r2SCAN+rVV10 shifted to the HSE06 gap run on C8H8O14P2Sn4 [P21/c] finished: direct absorption edge (α = 1 μm⁻¹) = 3.74 eV, calculated absorption onset relative to the band gap = 0.07 eV, direct absorption edge (α = 10 μm⁻¹) = 5.10 eV, α at 589 nm (direct transitions only) = 0.00 per μm, ideal solar cell efficiency for a 0.5 μm thick absorber with direct absorption only = 0.4 %